DFT results

* 4H-SiC [P63mc], Cl on C's site, 4H polytype, hexagonal (h) C site, neutral, 1 unpaired electron, 1e20 defects/cm³, averaged over directions: HSE06 (partly with r²SCAN force constants) + T-matrix and Boltzmann transport (remark: the same calculation in r2SCAN missed its lab check; leaves out scattering by the defect's spin or reorientation; from a small supercell, whose images affect the defect strongly) lattice thermal conductivity at 300 K (free paths limited by boundaries to 20 nm) 24.0 W/(m K), lattice thermal conductivity at 300 K (free paths limited by boundaries to 100 nm) 49.8 W/(m K), lattice thermal conductivity at 300 K (free paths limited by boundaries to 1000 nm) 99.7 W/(m K)